DFT results

Within DD-PBE0 on HSE06 geometries, the indium-manganese pair (In_Ga–Mn_Ga) in wurtzite gallium mononitride in P6₃mc, no. 186 (charge +1, spin 3/2, about C1 symmetry, nucleus: Ga with 4 N at 1.93 to 1.97 Å, 3.21 Å from the atom with the most spin) is found to have a ⁶⁹Ga nuclear quadrupole coupling eQV_zz/h of 11.8 MHz and a spin density integrated over the atom's Voronoi cell of 0.013 electrons.
The aluminum-beryllium pair (Al_Ga–Be_Ga) in β-gallium sesquioxide (charge +1, spin 1, on the Ga site with 4 O at a mean 1.84 Å and the Ga site with 6 O at a mean 2.00 Å, about C1 symmetry, nucleus: Ga with 6 O at 1.92 to 2.16 Å, 2.16 Å from the atom with the most spin) was studied in PBEsol on HSE06 geometries, where its ⁶⁹Ga nuclear quadrupole coupling eQV_zz/h equals 22.4 MHz and its spin density integrated over the atom's Voronoi cell equals -0.006 electrons.